DFT results

individual Al atom on the (211) surface of Mo
functional: r2SCAN+rVV10
remark: the slab's magnetism may be an artefact
closest Mo separation at the energetically most favourable adsorption site: 2.59 Å
had at the global-minimum site (zero at the clean surface's outermost atom): 1.23 Å
QTAIM (Bader) charge at the minimum-energy site: 0.45 e
absolute Hirshfeld spin moment of the adatom at its most stable site: 0.01 μ_B